Simulation summary

| crystal | symmetry | case | theory | result | expt. |
|---|---|---|---|---|---|
| W₅Na₄S₂₀ | P1 | - | r2SCAN+rVV10 | energy above competing phases 50 meV/atom | - |
| Pd7Al8 | Pm-3m | - | r2SCAN meta-GGA | volume 15 Å³ per atom | - |
| LBO (LiB3O5) | Pna21 | (100) surface | r2SCAN meta-GGA | surface energy 0.8 J/m² | - |
| GaPt₂Ge | Pmn2₁ | - | r2SCAN meta-GGA | volume 16 Å³ per atom | - |
| NiV2O6 | C2/m | element: O | r2SCAN+U | energy of a vacancy of O in a face 5.30 eV | - |
| NaSiNS | Pca2₁ | - | r2SCAN meta-GGA | bulk modulus 75 GPa | - |
| calcium ferrite-type CaAl₂O₄ | Pnma | - | HSE06 hybrid DFT | energy of formation -3.1 eV per atom | CaAl2O4 (amorphous): formation enthalpy -545 kcal/mol (298 K, glass) |
| Cr₉MgTe₁₀ | P-3m1 | hydrogen interstitial | r2SCAN meta-GGA | binding energy of one added H atom -0.93 eV; volume that one added H atom takes up 6.4 Å³; change of the cell's net moment with one H atom added -1 μB | - |